Calculated properties

* HfZr2TiPt4 [Pm]: r²SCAN bulk modulus B 182 GPa
* SrLiPO4 [P31c]: r²SCAN bulk modulus B 73 GPa
* NaB3Se5 [Pna21]: r²SCAN bulk modulus B 28 GPa
* Ta5As4Se [P-6m2]: r²SCAN bulk modulus B 182 GPa
* Bi2Ti2O7 [P31]: r²SCAN bulk modulus B 113 GPa
* Al [I-43m], non-spin-polarized: r²SCAN bulk modulus B 86 GPa [experiment: Al (Fm-3m): bulk modulus = 70 GPa (approximate)]
* Ti2ScLiO6 [R3]: r²SCAN bulk modulus B 151 GPa
* YAg2Zn2As3O12 [I41/acd]: r²SCAN bulk modulus B 124 GPa
* AlY [Cmcm]: r²SCAN bulk modulus B 60 GPa
* ScLu3O6 [Ia-3]: r²SCAN bulk modulus B 166 GPa
* TiNiTe2 [P-3m1], non-spin-polarized: r²SCAN bulk modulus B 93 GPa
* Mg4Sn3GeN8 [Pm]: r2SCAN+rVV10 bulk modulus B 143 GPa
* Hf2ZrGeO8 [I-42m]: r²SCAN bulk modulus B 224 GPa
* LiMo3N4 [Pc]: r²SCAN bulk modulus B 269 GPa
* CuCeS2 [P21/c]: r²SCAN bulk modulus B 74 GPa
* HfCuRbS3 [Cmcm]: r2SCAN+rVV10 bulk modulus B 48 GPa
* Sn12AgPd11Mg9Li15 [P3m1]: PBEsol bulk modulus B 78 GPa
* Fe6GeTe6S2 [C222]: r²SCAN bulk modulus B 19 GPa
* V7AlO16 [C2/c]: r2SCAN+U bulk modulus B 201 GPa
* Ga2AgLiS4 [Pmn21]: r²SCAN bulk modulus B 56 GPa
* WTaCN [Pmm2]: r²SCAN bulk modulus B 380 GPa
* Sn4TiHf3O12 [R-3]: r²SCAN bulk modulus B 31 GPa
* SrFe2OS2 [Pmmn]: r²SCAN bulk modulus B 60 GPa
* HfEr4As2Se2S [Immm]: r2SCAN+rVV10 bulk modulus B 100 GPa